1. reactant complex of the gas-phase oxidative addition Rh(acac)(CO) + CH3CH2I → Rh(C2H5)(acac)I(CO), singlet; acac: acetylacetonate: ωB97M-V//ωB97X-D3(BJ) (remark: not checked against measurements) H$_{rel}$ (298 K, separated reactants as zero) -112.2 kJ/mol
2. AlN, beryllium–vacancy defect pair (Be$_\text{Al}$–V$_\text{Al}$), spin magnetic moments of 1 and 0 μB in charge states -1 and -2, respectively: DD-r2SCAN (remark: the spin is unsure; may be a broken-symmetry spin state; the pair isn't bound at some charges) (-/2-) level relative to the valence band maximum 2.81 eV, (-/2-) level's depth below the conduction band minimum 3.84 eV
3. BO⁺ formation from gas-phase B(O)H (e⁻ + B(O)H → BO⁺ + H + 2e⁻): ωB97M-V//ωB97X-D3(BJ) (remark: not checked against measurements) thermodynamic threshold (T = 0 K) 17.82 eV
4. atomic Cl adsorbate on the Al$_3$Ta(110) surface with Al termination: optB88-vdW//rev-vdW-DF2 (remark: the same calculation in rev-vdW-DF2 missed its lab check on binding energies) adsorption Gibbs free energy ΔG$_{ads}$(T, p) at T = 200 °C and p = 10 Pa, harmonic approximation -2.92 eV, adsorption Gibbs free energy ΔG$_{ads}$(T, p) at T = 300 °C and p = 10 Pa, harmonic approximation -2.72 eV, adsorption Gibbs free energy ΔG$_{ads}$(T, p) at T = 400 °C and p = 10 Pa, harmonic approximation -2.52 eV
5. vacant O site in low-density amorphous InGaZnO$_4$ (mass density 5.53 g/cm³), average over samples: DD-PBE0 (remark: a learned potential made the glass; not checked against measurements) long-range diffusion barrier relative to the most stable site, q = +2 1.48 eV
6. O vacancy with added 2 H near the interface of amorphous SiO$_2$ on amorphous InGaZnO$_4$ (model 2), a-InGaZnO$_4$ side of interface 1, d = 2.3 Å: DFT-HSE06 (remark: one site in one model) net magnetic moment (spin only) in charge state +1 1 Bohr magnetons, peak single-atom spin from Hirshfeld population analysis, on In, in the +1 charge state 0.39 Bohr magnetons
7. SiClF3 adsorbed on Si-terminated tetragonal WSi2(112): optB88-vdW//rev-vdW-DF2 (remark: the same calculation in rev-vdW-DF2 missed its lab check) energy of adsorption (negative = exothermic) -0.36 eV, E$_f$ (vs. HF(g), SiH$_4$(g), HCl(g), H$_2$(g)) -5.18 eV
8. clean (110) surface of molybdenum, reaction TiCl4 → TiCl2* + Cl* + Cl* (in which further bonds part too), lateral cell area: 1.12 nm²: RPBE//r2SCAN+rVV10 (remark: r2SCAN+rVV10 missed its lab check on barriers; a higher saddle may lie on the way; an unconfirmed saddle; the saddle may be that of another motion) saddle-point energy relative to the isolated reactants -1.88 eV, largest barrier from any local minimum along the path 0.01 eV
9. La$_2$O$_3$(0001) (hexagonal, hydroxylated, 10.0 OH/nm²), band of the bend of OH bonded to three La (the 2nd highest in wavenumber of 6 such; one mode per cell), lateral cell size 1.2 nm²: DFT-PBEsol (remark: not checked against measurements; one of several forms of this termination; rough, from few k-points) infrared band strength per cell, summed over the two in-plane axes 94 km/mol
10. F-terminated amorphous SiO$_2$ (4.1 F nm⁻²), reaction F* + BuSH → SBu* + HF (BuSH = butanethiol), lateral cell area: 1.45 nm²: HSE06-D3(BJ)//r2SCAN+rVV10 (remark: r2SCAN+rVV10 missed its lab check on barriers; one patch of a glass that a learned potential made; the slab has a lower form) activation barrier from the adsorbed state 1.83 eV, saddle-point energy relative to the isolated reactants 1.11 eV
11. Rh (Fm-3m), S on Rh's site at the coherent twin boundary on (111): PBEsol on r2SCAN geometries (remark: not checked against measurements; a lower structure may be missing) E$_{seg}$ at the site nearest the fault plane, negative for binding -0.104 eV
12. CH$_3$C(C)CH$_3$* → CH$_3$C(C)CH$_2$* + H* on Ru(10$\bar{1}$5): harmonic transition-state theory on optB88-vdW//rev-vdW-DF2 (remark: the same calculation in rev-vdW-DF2 missed its lab check on barriers) log10(k$_1$/s⁻¹), forward step, T = 200 °C 12.7, log10(k$_1$/s⁻¹), forward step, T = 300 °C 12.7, log10(k$_1$/s⁻¹), forward step, T = 400 °C 12.7, lg(k$_{rev}$/s⁻¹) at 300 °C, site-normalised, unit coverages 6.2
13. hydroxylated bixbyite Y$_2$O$_3$(111) with 3.1 bridging OH/nm², reaction OH* + MeSO3H → O3SMe* + H2O (surface group's replacement), 1.94 nm² slab cell: r2SCAN+rVV10 (remark: the product isn't quite the equation's) length of the newly formed Y-O bond in the product 2.38 Å
14. hydroxylated m-ZrO$_2$(001) with 7.5 bridging OH groups per nm², reaction O-Hf(NMe2)3* + H2O → O-Hf(NMe2)2(OH)* + HNMe2 (co-reactant's ligand exchange; following O-H* + Hf(NMe2)4 → O-Hf(NMe2)3* + HNMe2; the grafted Hf is bonded to two O and one OH of the surface), 1.07 nm² slab cell: r2SCAN+rVV10 length of the newly formed Hf-O bond in the product 2.29 Å
15. 4H-SiC, interstitial carbon, 4H polytype, charge +1, spin 1/2, about C1 symmetry, nucleus: C with 4 Si at 1.84 to 1.90 Å, 2.79 Å from the atom with the most spin: DFT-HSE06 carbon-13 contact hyperfine coupling 23.8 MHz, anisotropic ¹³C HFC A$_{aniso}$ (A∥ = A$_{iso}$ + 2A_aniso) 4.30 MHz, Voronoi spin population of the atom 0.041 electrons, s contribution to the site's PAW-sphere spin magnetisation 0.004 electrons, p-orbital spin population in the atom's PAW sphere 0.022 electrons
16. ZrO$_2$:(Gd,Nb) in the polar Pca2₁ phase, on 6.25% and 6.25% of cation sites respectively, 0 GPa, one Zr$_{28}$Gd$_2$Nb$_2$O$_{64}$ quasirandom supercell, spatially uniform +P to −P switching, tetragonal pathway: r2SCAN+rVV10 (remark: this method missed its lab check; real films switch at far lower fields) intrinsic coercive field from the maximum slope of the switching path, forward 8.2 MV/cm, theoretical intrinsic coercivity from the steepest slope of the polarization-reversal path, backward 8.5 MV/cm
17. single gas-phase pair of neutral S and W atoms, ΔE = E$_{pair}$ − ΣE_atom, lowest electronic state identified: scalar-relativistic r2SCAN (remark: not checked against measurements; lacks spin-orbit coupling, which matters here) energy relative to the separated atoms at R = 1.5 Å 8.376 eV, energy relative to the separated atoms at R = 1.6 Å 2.788 eV, energy relative to the separated atoms at R = 1.8 Å -2.827 eV, energy relative to the separated atoms at R = 2 Å -4.487 eV
18. cubic Ir (Fm$\bar{3}$m, no. 225), fluorine interstitial at an intrinsic-type stacking fault with (111) fault plane: DFT-r2SCAN (remark: not checked against measurements) segregation energy for the most stable site in the planar fault, with negative values meaning binding -0.080 eV
19. a Ge dangling bond (backed by two Ge and one O) with P in place of the Ge near the interface of SiO2 on Ge(001), 0.6 Å into the Ge from interface 1: DFT-r2SCAN (remark: one site in one model; not checked against measurements) passivation reaction energy (negative if exothermic) exchanging atoms with black P and Ge (Fermi level at mid-gap of Ge) -0.41 eV
20. Y/Ta co-doped tetragonal HfO$_2$ (P42/nmc) with 6.25% Y and 6.25% Ta on the cation sites, Hf$_{28}$Y$_2$Ta$_2$O$_{64}$ SQS supercell, one configuration, matched to the polar phase's (001) plane at 0% biaxial strain, own lowest-energy orientation: DFT (LDA) (remark: not checked against measurements; the tetragonal cell is distorted, and is tetragonal only on average) calculated bandgap energy (counting any defect levels) 3.87 eV
21. clean Ge(001)-2×1, strained by +1.5% in its plane, reaction SiHCl3(g) → SiHCl2* + Cl* (dissociative adsorption; the two halves go to facing atoms of two dimer rows) at whichever two nearby dimer atoms give the lowest path (bare Ge and bare Ge), 2.64 nm² cell: transition-state theory on HSE06-D3(BJ)//r2SCAN+rVV10 (remark: r2SCAN+rVV10 missed its lab check on barriers) common logarithm of the barrier-crossing frequency per free site, in s⁻¹, from the gas at 1 Torr and 500 °C 4.5, lg(k/s⁻¹), adsorbed state → TS, at 300 °C 11.4, lg(k/s⁻¹), adsorbed state → TS, at 400 °C 11.4, lg(k/s⁻¹), adsorbed state → TS, at 500 °C 11.5
22. Si(100)-(2×1) surface with one NH$_2$ and one H per dimer (all NH$_2$ on the same side of the dimer row), etch step (*Si)2(*SiH)Si(NH2) + HF(g) + H2O(g) → (*Si)(*SiH)SiF(NH2) + *SiH + H2O(g) (HF breaking the Si-Si back bond, with H2O as the proton's relay), periodic slab with a lateral area of 1.18 nm²: transition-state theory on rev-vdW-DF2//r2SCAN+rVV10 (remark: r2SCAN+rVV10 missed its lab check on barriers) log₁₀[k(25 °C)/s⁻¹] for reaction from the adsorbed complex -16.1, log₁₀[k(250 °C)/s⁻¹] for reaction from the adsorbed complex -4.0, log₁₀[k(600 °C)/s⁻¹] for reaction from the adsorbed complex 2.5
23. antiparallel bilayer of H-MoTe2 in AbA BaB stacking, stacking written from the bottom layer up, anion sites capitalized: optB86b-vdW (remark: not checked against measurements; sensitive to the choice of valence shells) interlayer distance between facing atomic planes 3.405 Å
24. clean (110) surface of tungsten, reaction Hf(NEtMe)4 → Hf(NEtMe)3* + NEtMe* (Hf(NEtMe)4 = tetrakis(ethylmethylamido)hafnium) at a full inhibitor layer of butanal (bound by butanal → C4H7O* + ½ H2; 4.0 per nm²), less one molecule per cell,, lateral cell area: 1.48 nm²: r2SCAN+rVV10 (remark: not checked against measurements; from a constrained structure, not a true saddle) saddle-point energy relative to the isolated reactants 2.30 eV, activation barrier from the adsorbed state 3.42 eV, E$_{TS}$(inhibited) − E$_{TS}$(uninhibited), each at its best site 5.57 eV
25. amorphous HfO$_2$ with 6.7 OH/nm², reaction [C4H9S]* + Hf(NMe2)4 → NMe2* + [C4H9S]Hf(NMe2)3 (Hf(NMe2)4 = tetrakis(dimethylamido)hafnium) at a full inhibitor layer of butanethiol (bound by BuSH + OH* → C4H9S* + H2O; 3.3 per nm²), less one molecule per cell,, lateral cell area: 1.19 nm²: r2SCAN+rVV10 (remark: not checked against measurements; one patch of a glass that a learned potential made; other bonds change too) overall reaction energy, separated reactants to separated products 0.43 eV
26. P-substituted 3C-SiC (F-43m) at a doping level of 1.8×10²¹ atoms/cm³ (3.7% of C lattice positions), periodically doped with neutral impurities, r2SCAN cell parameters from before doping, excluding SOC: DFT-r2SCAN (remark: not checked against measurements) carrier group velocity at the Fermi surface divided by that of the pristine host band, corrected for the array's zone folding 0.99, Fermi-surface spectral weight of the unfolded band 96 %, projection of the band onto P atoms at the Fermi surface 3.7 %, host band weight on the substitution site before doping (at the Fermi surface) 1.1 %
27. an O vacancy in amorphous In-Ga-Zn oxide (In:Ga:Zn = 10:1:1), 177-atom sample no. 4: HSE06 + transition-state theory with r2SCAN prefactors (remark: a learned potential made the glass; not checked against measurements; a lower path may be missing) log10 diffusion coefficient (cm²/s) of the defect with charge +2 at T = 100 °C -18.4, log10 diffusion coefficient (cm²/s) of the defect with charge +2 at T = 200 °C -14.9, log10 diffusion coefficient (cm²/s) of the defect with charge +2 at T = 300 °C -12.6, log10 diffusion coefficient (cm²/s) of the defect with charge +2 at T = 400 °C -11.1
28. amorphous indium zinc oxide (In:Zn = 1:1 in atomic ratio) with interstitial oxygen, site relaxing to an O–O peroxide dimer in the 0 charge state, with neighbors Zn at 2.02 Å and In at 2.24 Å on one end, two In at 2.19 and 2.32 Å on the other: DFT-r2SCAN (remark: a learned potential made the glass; not checked against measurements, and a related check on crystals missed; the RPA puts such levels lower in energy; one site in one model; includes a lasting rearrangement of the glass) (0/2-) level's depth below the conduction band minimum 0.23 eV
29. hexagonal ReBe$_2$ (P6$_3$/mmc, no. 194), (0001) surface orientation, [11$\bar{2}$0] transport direction, no grain boundaries, purely diffuse surface scattering: r2SCAN + a Boltzmann size-effect model (remark: not checked against measurements; its bulk resistivity comes from a calculation that missed its lab check) ρ$_{film}$ (5 nm, 295 K) 25.7 uOhm cm, ρ$_{film}$ (10 nm, 295 K) 21.6 uOhm cm, ρ$_{film}$ (20 nm, 295 K) 19.4 uOhm cm
30. aqueous-phase C$_2$H$_2$O$_2$S²⁻, singlet; ligand, in any protonation state: thioglycolate: ωB97M-V/SMD//B3LYP-D4 with 12 explicit outer waters average summed intrinsic atomic orbital charge of the outer-sphere waters -0.71 e
31. GaN, interstitial oxygen, +1 charge state with 1 unpaired spin, without phonon-carrier scattering, isotropic average: HSE06 (partly with r2SCAN force constants) + T-matrix and Boltzmann transport (remark: the same calculation in r2SCAN missed its lab check on dopants that give free carriers; the defect's scattering is probably a little low; leaves out scattering by the defect's spin or reorientation; from a small supercell, whose images affect the defect strongly) k$_L$ (300 K, defect conc. 1e17 cm⁻³) 238 W/m-K, lattice thermal conductivity at 300 K for a defect concentration of 1 × 10¹⁸ cm⁻³ 236 W/m-K, k$_L$ (300 K, defect conc. 1e19 cm⁻³) 217 W/m-K, lattice heat conductivity for 1 × 10²⁰ defects per cubic centimetre at 300 K 141 W/m-K, lattice thermal conductivity at 300 K for a defect concentration of 1 × 10²¹ cm⁻³ 60.6 W/m-K
32. gas-phase dissociation InH(NMe2)2 → In(NMe2)2 + H: ωB97M-V//ωB97X-D3(BJ) (remark: not checked against measurements) bond cleavage energy at 0 K 3.02 eV